- Mg$_4$Pd$_6$SnPb in No. 12: r2SCAN meta-GGA volume 16.7 Å³ per atom
- L12 Ag$_3$In, chromium atom occupying a silver lattice site, 1/24 substitution: HSE06 hybrid DFT spin polarisation near the Fermi level -0.55 %, largest spin moment on one atom 4.278 μB